r²SCAN+D3(BJ) gives HfSSe in P3m1, No. 156 (at 1 GPa) a volume of 23 Å³/atom.